With transition-state theory on r²SCAN+rVV10, we obtain for the reaction Ru(cymene)(chd) → Ru(chd)* + cymene* (Ru(cymene)(chd) = (1,3-cyclohexadiene)(p-cymene)ruthenium) at a full inhibitor layer of acetylacetone (enol) (bound by Hacac → C5H7O2* + ½ H2; 3.4 per nm²), less one molecule per cell, on clean TiN(100) surface (1.78 nm² cell, gas at 10 Pa) (remark: not checked against measurements; from a constrained structure, not a true saddle; its electronic state is in doubt; the final products' energy is unknown; with estimated vibrations) a log10 of the net rate per site in s⁻¹ at 150 °C, ignoring competing reactions of -55.5, a log10 of the net rate per site in s⁻¹ at 250 °C, ignoring competing reactions of -45.4 and a log10 of the net rate per site in s⁻¹ at 350 °C, ignoring competing reactions of -38.5. Calculations on the reaction O-H* + Hf(NEtMe)4 → O-Hf(NEtMe)3* + HNEtMe (Hf(NEtMe)4 = tetrakis(ethylmethylamido)hafnium) on amorphous HfO2 with 6.7 OH per nm² (1.19 nm² cell) with HSE06-D3(BJ)//r²SCAN+rVV10 (remark: not checked against measurements; crowded by its periodic images; one patch of a glass that a learned potential made) yield a reaction energy between isolated reactants and isolated products of -2.55 eV. Calculations on the reaction O-[C6H15Si]* + HfCl4 → O-HfCl3* + [C6H15Si]Cl at a full inhibitor layer of (tert-butyl)(dimethylamino)dimethylsilane (bound by SiMe2(tBu)(NMe2) + H* → SiC6H15* + C2H7N; 2.1 per nm²), less one molecule per cell, on amorphous SiO2 with 4.1 OH per nm² (1.45 nm² cell, gas at 10 Pa) with transition-state theory on rev-vdW-DF2//r²SCAN+rVV10 (remark: not checked against measurements; one patch of a glass that a learned potential made; the slab has a lower form; with estimated vibrations) yield a log10 of the net rate per site in s⁻¹ at 150 °C, ignoring competing reactions of -15.0, a log10 of the net rate per site in s⁻¹ at 250 °C, ignoring competing reactions of -12.4 and a log10 of the net rate per site in s⁻¹ at 350 °C, ignoring competing reactions of -10.5. Calculations on the reaction [C6H6N]* + MoCl5 → Cl* + [C6H6N]MoCl4* at a full inhibitor layer of aniline (bound by aniline → C6H6N* + ½ H2; 4.0 per nm²) on Ru(0001), with a quarter layer of O in hcp hollows (2×2) (1.76 nm² cell) with rev-vdW-DF2//r²SCAN+rVV10 (remark: not checked against measurements) yield a ΔE_r for forming the adsorbed products from the non-interacting reactants of -1.01 eV. Calculations on the reaction [C5H14NSi]* + Si(OH)(OtBu)3 → OH* + [C5H14NSi]Si(OtBu)3* (Si(OH)(OtBu)3 = tris(tert-butoxy)(hydroxy)silane) at a full inhibitor layer of (dimethylamino)trimethylsilane (bound by SiMe3(NMe2) → SiC5H14N* + ½ H2; 2.0 per nm²) on clean (110) surface of tungsten (1.48 nm² cell, gas at 10 Pa) with transition-state theory on r²SCAN+rVV10 (remark: not checked against measurements; from a constrained structure, not a true saddle; with estimated vibrations) yield a log10 of the first-order pre-exponential factor for reaction of the adsorbed species in s⁻¹ at 250 °C of 11.5 and a log10 of the forward rate constant from the adsorbed state (s⁻¹) at 250 °C of -31.1.